formula, symmetry, functional, remark, result
Rb3Li2HgF8, P-3m1, DFT (r2SCAN), -, average partial charge on rubidium by Bader partitioning 0.91 e; average partial charge on lithium by Bader partitioning 0.90 e; average partial charge on mercury by Bader partitioning 1.48 e; average partial charge on fluorine by Bader partitioning -0.75 e
KCe2Cl6, C2/c, r2SCAN+U, -, mean Bader basin volume V_Bader of K 21.4 Å^3; mean Bader basin volume V_Bader of Ce 21.0 Å^3; mean Bader basin volume V_Bader of Cl 31.0 Å^3
rhombohedral Ba2Pd6BP, "R-3m, #166", DFT (r2SCAN), -, average partial charge on barium by Bader partitioning 1.29 e; average partial charge on palladium by Bader partitioning -0.34 e; average partial charge on boron by Bader partitioning 0.04 e; average partial charge on phosphorus by Bader partitioning -0.59 e
monoclinic FeC2O4·2H2O, "C2/c, #15", r2SCAN+U+rVV10 shifted to the HSE06 gap, -, 589 nm refractive index along an indicatrix axis inclined at 3° to a 1.52; refractive index at 589 nm nearly normal to the ab plane 1.64; refractive index along the b axis at 589 nm 1.82
rhombohedral Y2RuZn16, "R3m, #160", DFT (r2SCAN), -, average partial charge on yttrium by Bader partitioning 1.65 e; average partial charge on ruthenium by Bader partitioning -0.75 e; average partial charge on zinc by Bader partitioning -0.16 e
orthorhombic Cs2CeS3, "Cmcm, #63", r2SCAN+rVV10, -, elastic stiffness constant C44 11.7 GPa; elastic stiffness constant C55 1.9 GPa; elastic stiffness constant C66 3.2 GPa
cubic Mg4Rh7As6, "Im-3m, #229", DFT (r2SCAN), -, "ħω_p (intraband, unscreened) 2.57 eV; plasmonic figure of merit −ε′/ε″ at 633 nm 0.04; solar absorptivity of the opaque material 47 %; visible light transmittance of a 10 nm film 24 %; mean imaginary dielectric constant ε₂ due to interband transitions at wavelengths of 800 to 2500 nm 24"
monoclinic Zn2CoAsO6, "C2/c, #15", hybrid DFT (HSE06), -, calculated bandgap 4.24 eV
monoclinic K2Cd3Cl8, "C2/m, #12", r2SCAN+rVV10, -, formation energy from the elements -1.70 eV/atom
orthorhombic ordered AgSn0.5Ge0.5Se2, "Pmn21, #31", r2SCAN+rVV10, -, EFG tensor eigenvalue Vzz for Ag 3.83 ×10²¹ V/m²; Ag quadrupolar asymmetry parameter ηQ 0.98; EFG tensor eigenvalue Vzz for Sn -9.77 ×10²¹ V/m²; Sn quadrupolar asymmetry parameter ηQ 0.12; EFG tensor eigenvalue Vzz for Ge 2.66 ×10²¹ V/m²; Ge quadrupolar asymmetry parameter ηQ 0.81
hexagonal BaAg6Al4, "P-6m2, #187", DFT (r2SCAN), "metallic, and in good metals electrons carry most of the heat", B/G 2.75; longitudinal speed of sound 4.05 km s⁻¹; vt 2.00 km s⁻¹; average sound velocity 2.25 km s⁻¹; Debye temperature 248 K; minimum lattice thermal conductivity 0.61 W/(m K)
trigonal LiSrPuCl6, "P-31c, #163", r2SCAN+rVV10, -, calculated smallest direct gap 1.13 eV; calculated electronic band gap Eg with SOC included 0.97 eV
hexagonal La7Y2, "P-62m, #189", DFT (r2SCAN), -, total magnetic moment per atom 0.02 Bohr magnetons per atom
orthorhombic Y6Pd5Zn, "Cmmm, #65", DFT (r2SCAN), -, "plasma frequency 4.93 eV; vF,rms 5.67 ×10⁵ m/s; bulk resistivity × electron mean free path 12.0 ×10⁻¹⁶ Ω m²; plasma frequency along the direction where it is lowest 4.77 eV; maximum Drude plasma frequency 5.12 eV; ρλ product along the best axis 11.1 ×10⁻¹⁶ Ω m²"
orthorhombic PbY2O5, "Pbam, #55", DFT (r2SCAN), -, hole mass along the a-axis 2.9 m_e; hole mass along the b-axis 3.6 m_e; hole effective mass along c 3.7 m_e
rhombohedral BiAuTe2, "R-3m, #166", r2SCAN shifted to the HSE06 gap + SOC, -, calculated excess of the optical onset over the energy gap 0.26 eV; direct absorption edge (α = 10 μm⁻¹) 1.38 eV; direct absorption coefficient at 589 nm 45 per μm; ideal PCE at 0.5 μm absorber thickness (direct transitions only) 16.5 %
monoclinic K2ZrSnTe4, "P2/m, #10", r2SCAN+rVV10, -, interband contribution to ε2 at 0.5 eV 0.24; interband contribution to ε2 at 0.75 eV 1.2; interband contribution to ε2 at 1 eV 8.4; interband contribution to ε2 at 1.25 eV 15; interband contribution to ε2 at 1.5 eV 13; interband contribution to ε2 at 2 eV 4.1
Ba2CaMg3F12, R-3m, DFT (r2SCAN), -, average partial charge on barium by Bader partitioning 1.74 e; average partial charge on calcium by Bader partitioning 1.73 e; average partial charge on magnesium by Bader partitioning 1.79 e; average partial charge on fluorine by Bader partitioning -0.88 e
orthorhombic C2H6O2S, "Cmcm, #63", r2SCAN+rVV10, -, electron effective mass along the a axis 0.72 m_e; me* along c 0.81 m_e; electron effective mass along [010] 0.83 m_e
monoclinic Gd2O2(SO4), "C2/c, #15", DFT (r2SCAN), -, ΔE to next VB (same spin) 0.00 eV
tetragonal Zn4MnTe4Se, "I-4, #82", r2SCAN+rVV10, -, average electron effective mass 0.64 m_e
monoclinic Sr5V2N6, "C2/c, #15", DFT (r2SCAN), -, B/G 2.18; longitudinal speed of sound 5.46 km s⁻¹; vt 2.91 km s⁻¹; average sound velocity 3.25 km s⁻¹; Debye temperature 374 K; minimum lattice thermal conductivity 0.94 W/(m K)
monoclinic Ba2In2O5, "C2/c, #15", DFT (r2SCAN), -, electron effective mass me* at 23° from c 0.24 m_e; effective electron mass at 23° to the a* axis 0.28 m_e; electron effective mass along [010] 0.32 m_e
rhombohedral Tl4La3PuS8, "R-3m, #166", r2SCAN+rVV10 shifted to the HSE06 gap, -, index of refraction at 589 nm for light polarized perpendicular to the c-axis 2.49; index of refraction for c-polarized light (589 nm) 2.46